Computed values

## amorphous Si3N4 with 4.3 NH2 and 4.3 NH per nm², reaction Co(CO)3(NO) → Co(CO)2(NO)* + CO, 1.16 nm² cell
r2SCAN+rVV10 results
remark: one patch of a glass that a learned potential made; the slab has a lower form
Bader charge of the reacting N atom at the transition state: -1.55 e
Bader charge of the reacting Co atom at the transition state: 0.83 e
Bader charge of the reacting C atom at the transition state: 1.11 e